LDA run on orthorhombic Ir1 Si1 Zr1 (No. 62) finished: incompressibility = 228 GPa
r²SCAN run on monoclinic Hf15 Si16 Sr1 (No. 8) finished: incompressibility = 148 GPa
r²SCAN run on orthorhombic Ag1 La1 Ni1 (No. 63) finished: incompressibility = 68 GPa
r²SCAN run on monoclinic C3 Ti5 V1 (No. 12) finished: incompressibility = 149 GPa